Calculated properties

We ran HSE06 on r²SCAN geometries on an O atom (bonded to 2 Ga and 1 Zn; 3.89 Å from the defect) at interstitial H (charge -1; as a hydroxyl; nearest metals Zn at 2.3 Å, Zn at 2.6 Å, In at 2.9 Å, In at 3.0 Å and In at 3.3 Å) in reduced-density amorphous InGaZnO$_4$ (ρ = 5.24 g cm⁻³) (remark: such values missed their lab check; a learned potential made the glass; metals trap two of the electrons, and in HSE06 such forms are almost never as stable as charge +1) and found that its ¹⁷O quadrupole coupling constant (C_Q) is 4.53 MHz.